Calculated properties

1. tetragonal CuCs3F5 in No. 127, +3% uniaxial strain along [110]: PBEsol+U net magnetization 0.00 μB/atom